When Sc2Se3Te (P1) (-4.5% biaxial (010) strain at constant perpendicular cell length) is calculated with PET-OMat-S (machine-learned potential), the strain energy is 32.09 meV atom⁻¹ and the mean in-plane stress (negative in compression) is -4.880 GPa.